| compound | symmetry | system | method | Mn K-edge energy at the first inflection point (full core hole) [eV] | position of the lowest-energy peak in the manganese K-edge X-ray absorption spectrum calculated with a full 1s core hole [eV] | X-ray absorption cross section at the first maximum of the manganese K edge in the full-core-hole approximation [Mb] | position of the most intense feature in the manganese K-edge spectrum calculated with a full 1s hole [eV] |
|---|---|---|---|---|---|---|---|
| MnHf29N40 | No. 12 | element: Mn, hole: whole | r2SCAN, with a whole hole | 6552.7 | 6560.8 | 0.0627 | 6560.8 |